First-principles data

Task: estimate the PBE+D3(BJ) result for GaS (gallium(II) sulfide) in P6_3mc (shear strain of +1.12% between the [1-100] and [11-20] directions) (remark: doubtful).
Answer: electron effective mass m* 0.47 m₀